Simulation summary

Sc3BBi in Pm-3m; r2SCAN (remark: metallic, and in good metals electrons carry most of the heat); bulk-to-shear modulus ratio: 1.23; longitudinal sound velocity: 5.46 km s⁻¹; transverse acoustic velocity: 3.41 km s⁻¹; Debye velocity: 3.76 km s⁻¹; Debye temperature (Θ_D): 409 K; minimum lattice thermal conductivity κ_min: 0.91 W m-1 K-1
ScTa4B6 in Cmmm, orthorhombic; r2SCAN (remark: metallic, and in good metals electrons carry most of the heat); bulk-to-shear modulus ratio: 1.21; longitudinal sound velocity: 7.06 km s⁻¹; transverse acoustic velocity: 4.43 km s⁻¹; Debye velocity: 4.88 km s⁻¹; Debye temperature (Θ_D): 657 K; minimum lattice thermal conductivity κ_min: 1.8 W m-1 K-1
InAl2CrSe6 in C2/c, monoclinic; r2SCAN; bulk-to-shear modulus ratio: 2.04; longitudinal sound velocity: 4.62 km s⁻¹; transverse acoustic velocity: 2.52 km s⁻¹; Debye velocity: 2.81 km s⁻¹; Debye temperature (Θ_D): 291 K; minimum lattice thermal conductivity κ_min: 0.65 W m-1 K-1
AgAsTeO6 in P-31c, trigonal; r2SCAN; bulk-to-shear modulus ratio: 2.79; longitudinal sound velocity: 4.82 km s⁻¹; transverse acoustic velocity: 2.38 km s⁻¹; Debye velocity: 2.67 km s⁻¹; Debye temperature (Θ_D): 339 K; minimum lattice thermal conductivity κ_min: 0.97 W m-1 K-1
Ni2PtCu5 in I4/mmm, tetragonal; r2SCAN (remark: metallic, and in good metals electrons carry most of the heat); bulk-to-shear modulus ratio: 2.92; longitudinal sound velocity: 4.99 km s⁻¹; transverse acoustic velocity: 2.42 km s⁻¹; Debye velocity: 2.72 km s⁻¹; Debye temperature (Θ_D): 356 K; minimum lattice thermal conductivity κ_min: 1.1 W m-1 K-1
CaAgAuIn in F-43m, cubic; r2SCAN (remark: metallic, and in good metals electrons carry most of the heat); bulk-to-shear modulus ratio: 3.52; longitudinal sound velocity: 3.24 km s⁻¹; transverse acoustic velocity: 1.47 km s⁻¹; Debye velocity: 1.66 km s⁻¹; Debye temperature (Θ_D): 178 K; minimum lattice thermal conductivity κ_min: 0.45 W m-1 K-1
CoAuSe4 in P2/m, monoclinic; r2SCAN; bulk-to-shear modulus ratio: 1.39; longitudinal sound velocity: 3.68 km s⁻¹; transverse acoustic velocity: 2.23 km s⁻¹; Debye velocity: 2.46 km s⁻¹; Debye temperature (Θ_D): 266 K; minimum lattice thermal conductivity κ_min: 0.60 W m-1 K-1
Y4MgPdZn2 in R-3m, rhombohedral; r2SCAN (remark: metallic, and in good metals electrons carry most of the heat); bulk-to-shear modulus ratio: 2.17; longitudinal sound velocity: 4.34 km s⁻¹; transverse acoustic velocity: 2.32 km s⁻¹; Debye velocity: 2.59 km s⁻¹; Debye temperature (Θ_D): 270 K; minimum lattice thermal conductivity κ_min: 0.61 W m-1 K-1
Rh2Ga in Pnma, orthorhombic; r2SCAN (remark: metallic, and in good metals electrons carry most of the heat); bulk-to-shear modulus ratio: 2.59; longitudinal sound velocity: 5.55 km s⁻¹; transverse acoustic velocity: 2.80 km s⁻¹; Debye velocity: 3.14 km s⁻¹; Debye temperature (Θ_D): 391 K; minimum lattice thermal conductivity κ_min: 1.1 W m-1 K-1
Al5S8 in F-43m, cubic; r2SCAN (remark: metallic, and in good metals electrons carry most of the heat); bulk-to-shear modulus ratio: 2.51; longitudinal sound velocity: 6.39 km s⁻¹; transverse acoustic velocity: 3.26 km s⁻¹; Debye velocity: 3.65 km s⁻¹; Debye temperature (Θ_D): 410 K; minimum lattice thermal conductivity κ_min: 1.0 W m-1 K-1
La3Ru2In3 in C2/m; r2SCAN (remark: metallic, and in good metals electrons carry most of the heat); bulk-to-shear modulus ratio: 2.18; longitudinal sound velocity: 3.75 km s⁻¹; transverse acoustic velocity: 2.00 km s⁻¹; Debye velocity: 2.23 km s⁻¹; Debye temperature (Θ_D): 225 K; minimum lattice thermal conductivity κ_min: 0.49 W m-1 K-1
Nb3TeCl7 in P-3m1, trigonal; r²SCAN+rVV10; bulk-to-shear modulus ratio: 1.77; longitudinal sound velocity: 3.58 km s⁻¹; transverse acoustic velocity: 2.03 km s⁻¹; Debye velocity: 2.26 km s⁻¹; Debye temperature (Θ_D): 235 K; minimum lattice thermal conductivity κ_min: 0.52 W m-1 K-1